Cs6AgAuO2 [P-6m2] by SevenNet-l3i5 (machine-learned potential) => ΔEf -0.65 eV per atom
NiPt2Ge [Fmmm, orthorhombic] by PBEsol => ΔEf -0.37 eV per atom
ScGaY4N6 [C2/m, monoclinic] by PBEsol => ΔEf -1.53 eV per atom
Ga2PbZnBa [Imm2, orthorhombic] by r2SCAN+SOC => ΔEf -0.40 eV per atom
fluorite-type SnO2 [Fm-3m] by PBEsol => ΔEf -1.49 eV per atom; vs observed: SnO2 (tetragonal, P42/mnm): formation enthalpy -577.6 kJ/mol, or -1.995 eV/atom (298.15 K)
La4Sr4Ba [I4/mmm, tetragonal] by SevenNet-l3i5 (machine-learned potential) => ΔEf 0.15 eV per atom
PbZrSn2O6 [P4mm, tetragonal] by HSE06 (remark: doubtful: it includes the strain energy of another functional's geometry) => ΔEf -1.94 eV per atom
IrNi11 [P-62m] by SevenNet-l3i5 (machine-learned potential) => ΔEf 0.00 eV per atom
AgRbCsP [P21/m, monoclinic] by PBEsol => ΔEf -0.32 eV per atom
AlAgNiTa [F-43m, cubic] by MACE-MPA-0 (machine-learned potential) => ΔEf 0.00 eV per atom
Ti4VNbSi2C8 [Pm, monoclinic] by r²SCAN => ΔEf -0.20 eV per atom
Al5Ga2Sb7 [R3m, rhombohedral] by optB88-vdW (remark: doubtful: it includes the strain energy of another functional's geometry) => ΔEf -0.24 eV per atom
MnPt6Co4Fe [Pmm2, orthorhombic] by SevenNet-l3i5 (machine-learned potential) => ΔEf -0.14 eV per atom
GaHf4GeC2 [P-6m2, hexagonal] by r²SCAN => ΔEf -0.90 eV per atom
CaBaSbH [P63mc, hexagonal] by r²SCAN => ΔEf -0.99 eV per atom
CoAu2Ga2 [P3m1] by PET-OMat-S (machine-learned potential) => ΔEf -0.07 eV per atom
Co3NbSi4 [R3, rhombohedral] by PET-OMat-S (machine-learned potential) => ΔEf -0.35 eV per atom
SmMn2Sn2 [I4/mmm] by PBEsol (remark: not the ground state) => ΔEf -0.10 eV per atom
Zn7CdTe8 [R3m, rhombohedral] by PBEsol => ΔEf -0.39 eV per atom
BiGaSe2Te [P3m1, trigonal] by HSE06+D3(BJ) (remark: doubtful: it includes the strain energy of another functional's geometry) => ΔEf -0.36 eV per atom
SrPbPCl [Pmm2] by rVV10 => ΔEf -0.95 eV per atom
La2Ba2O5 [P4/mmm, tetragonal] by r²SCAN => ΔEf -3.16 eV per atom
Al3NiCo4 [P4mm, tetragonal] by AM05 (remark: doubtful: it includes the strain energy of another functional's geometry) => ΔEf -0.26 eV per atom
Zn3S2Se [R3m, rhombohedral] by HSE06 (remark: doubtful: it includes the strain energy of another functional's geometry) => ΔEf -0.93 eV per atom